Calculated properties

When tetrataenite (FeNi) is calculated with LDA (VWN) (remark: doubtful: it includes the strain energy of another functional's geometry), the energy relative to the R-3m phase is -99.50 meV atom⁻¹. When ZrHfO$_{4}$ (space group P2$_{1}$/c) is calculated with SevenNet-0 (machine-learned potential), the energy relative to the R-3m phase is -41.59 meV atom⁻¹. When CdCl$_{2}$ (space group P-3m1) is calculated with PBE+D3(BJ), the energy relative to the R-3m phase is 0.15 meV atom⁻¹. When 4H-SiC (space group P63mc) is calculated with vdW-DF-C09, the energy relative to the R-3m phase is -712.0 meV atom⁻¹. When SOD-MgO is calculated with rigid-ion Morse (force field), the energy relative to the R-3m phase is 206.5 meV atom⁻¹. We ran PBE on Mg3ZnO4 (space group Pm-3m) (remark: doubtful: it includes the strain energy of another functional's geometry) and found that its energy relative to the R-3m phase is -4.30 meV atom⁻¹. When ScHO$_{2}$ (space group Cmc2$_{1}$) is calculated with r2SCAN+D3(BJ), the energy relative to the R-3m phase is -51.39 meV atom⁻¹. When wurtzite GaP is calculated with PBE, the energy relative to the R-3m phase is -122.1 meV atom⁻¹. When BiNaS$_{2}$ (space group P4/mmm) is calculated with PBE, the energy relative to the R-3m phase is 94.64 meV atom⁻¹. When MgS$_{2}$ (space group R-3m) (input structure in space group C2/m) is calculated with r2SCAN, the energy relative to the R-3m phase is 0.00 meV atom⁻¹. When Bi (space group P6$_{3}$/mmc) is calculated with LDA (remark: doubtful: it includes the strain energy of another functional's geometry), the energy relative to the R-3m phase is 95.67 meV atom⁻¹. We ran PET-OMAD-S (machine-learned potential) on SnGe (space group P6$_{3}$mc) and found that its energy relative to the R-3m phase is -65.53 meV atom⁻¹.